Simulation summary

According to WC, hafnium tin oxide (HfSnO4) in P-4m2 has a cell volume per atom of 11.2 A^3/atom.

According to DFT (LDA), Si2GeSn in P-4m2 (+2% biaxial strain in the (001) plane) has an elastic strain energy of 7.013 meV per atom and an average of the two in-plane principal stresses (tension taken as positive) of 2.307 GPa.